Computed values

ordered Ba0.5Sr0.5O (P-6m2, hexagonal), +2% axial strain along [11-20] at fixed cross-section
functional: GGA-PBEsol
average nearest-neighbor distance ⟨dNN⟩: 2.611 Å
shortest O–neighbor distance in the first coordination shell: 2.589 Å
distance from O to its farthest first-shell neighbor: 2.701 Å

wurtzite GaP (P63mc, hexagonal), at 4 GPa
functional: HSE
CBM effective mass: 0.31 m₀
measured: GaP (F-43m): electron mass = 0.25 m_e (n-type, cyclotron mass, B along [100], pulsed-field cyclotron resonance)

In2BaO4 (I4/mmm, tetragonal)
functional: r²SCAN+D3(BJ)
CBM effective mass: 0.31 m₀

CuLi2IrH6 (P-3m1)
functional: DFT-LDA
mean atomic volume: 9.1 Å³/atom